The reaction O-H* + O-Ga(OH)2* → (O)2Ga(OH)* + H2O (condensation; following O-H* + GaMe3 → O-GaMe2* + CH4 and then O-GaMe2* + H2O → O-GaMe(OH)* + CH4 and then O-GaMe(OH)* + H2O → O-Ga(OH)2* + CH4; the grafted Ga is bonded to one O and one OH of the surface) on hydroxylated m-HfO2(-111) (2.3 terminal OH nm⁻², 2.3 bridging OH nm⁻²) (lateral cell area of 1.31 nm²) was studied in transition-state theory on r2SCAN+rVV10 (remark: not checked against measurements; the products lie above the transition state), where its base-10 logarithm of the barrier-crossing rate constant in s⁻¹ at 100 °C equals -3.9, its base-10 logarithm of the barrier-crossing rate constant in s⁻¹ at 200 °C equals -0.4, its base-10 logarithm of the barrier-crossing rate constant in s⁻¹ at 300 °C equals 1.8 and its base-10 logarithm of the barrier-crossing rate constant in s⁻¹ at 400 °C equals 3.4.